First-principles data

MgZn2S3 [Cmc2_1, orthorhombic]
functional: r²SCAN
hole effective mass in the Fröhlich model: 1.2 mₑ
Fröhlich-model mass m* of conduction electrons: 0.23 mₑ

Fr2PdCl6 [Fm-3m, cubic]
functional: r²SCAN
hole effective mass in the Fröhlich model: 3.4 mₑ
Fröhlich-model mass m* of conduction electrons: 0.98 mₑ